Computed values

1. Ta₂W₃CN₄ [P-6m2]: DFT (PBEsol) average DOS within approximately ±0.4 eV of the Fermi level 0.391 states/eV per atom
2. GaBNSb [R3m], substitutional zinc impurity at the boron site, 1 of 7 replaced: rev-vdW-DF2 average DOS within approximately ±0.4 eV of the Fermi level 0.175 states/eV per atom
3. GeSiN₂O [Cm], neutral oxygen vacancy (next to 2 Ge), supercell size: 30 atoms: DFT (PBE) mean outward relaxation of the nearest neighbours around the defect -0.263 angstrom, max. displacement of host atoms 0.294 angstrom
4. tetragonal WSi2 [I4/mmm], (110) surface, 13.6 Å film: DFT (LDA) vacuum work function 4.4 eV; vs observed: WSi2 (I4/mmm): work function = 4.62 eV
5. calcium carbide (CaC₂) [Cmcm], (001) slab, 11.9 Å slab: rSCAN (remark: doubtful: it includes the strain energy of another functional's geometry) surface energy per unit area 1.0 J/m2
6. Hf₃C₂N [Immm], (010) slab, 6.8 Å slab: DFT (PBEsol) surface energy per unit area 1.9 J/m2
7. Sc4InN5 [C2/m]: DFT (LDA) harmonic average of the effective mass of holes over crystal directions 0.506 m0
8. W2TiVO8 [Cmmm], (010) surface, 10.3 Å film: MACE-MPA-0 (machine-learned potential) surface energy per unit area 0.6 J/m2
9. CdBiS₂Br [C2/m], (110) slab, 7.8 Å slab: revPBE surface energy per unit area 0.2 J/m2
10. cubic scandium nitride, (110) slab, 8.0 Å slab: DFT (PBE) average DOS within approximately ±0.2 eV of the Fermi level 0.112 states/eV per atom
11. ordered Na₀.₅Li₀.₅NbO₃ [R3]: SevenNet-0 (machine-learned potential) formation energy from the elements -2.5 eV per atom
12. SnGe3Se8 [P-4], Bi substituting for Ge (site 1 of 2), 1 in 6: PW91 (remark: doubtful: it includes the strain energy of another functional's geometry) energy of substitution 1.0 eV